| Formula | Space group | Case | Method | Remark | Result | experiment |
|---|---|---|---|---|---|---|
| (11-20) ordered Mg$_{0.5}$Zn$_{0.5}$Te surface | R3m | thickness t = 6.6 Å | DFT (PBE) | doubtful: it includes the strain energy of another functional's geometry | surface energy 0.34 J/m2 | - |
| Sn$_{2}$NbS$_{6}$ | P-3m1 | - | LDA (VWN) | - | density of states within about 0.4 eV of the Fermi energy 0.230 states/eV per atom | - |
| Cs4Au6S5 | P31m | neutral Au-on-S antisite (3-fold site), 30-atom cell, from the pure elements | DFT (PBE) | - | formation energy E$_{f}$ 2.76 eV | - |
| NbTaN | P31m | carbon incorporated on the nitrogen sublattice (site 2 of 2), 1 in every 9 substituted | DFT (r2SCAN) | - | substitution energy 1.19 eV | - |
| (10-10) wurtzite aluminium nitride surface | - | thickness t = 10.8 Å | HSE06@PBE | - | calculated E$_{g}$ 3.90 eV | bulk AlN (P63mc): band gap 6.0 eV (direct) |
| (11-20) AlBAs$_{2}$ surface | R3m | thickness t = 16.7 Å | DFT (r2SCAN) | doubtful: it includes the strain energy of another functional's geometry | surface energy 0.59 J/m2 | - |
| CoNiAl2 | Pmma | - | WC | - | density of states within about 0.2 eV of the Fermi energy 0.554 states/eV per atom | - |
| NbTaO$_{5}$ | P2/m | nitrogen incorporated on the oxygen sublattice (next to 2 Nb), 1 in every 20 substituted | DFT (PBE) | doubtful | maximum local spin moment 0.461 μB | - |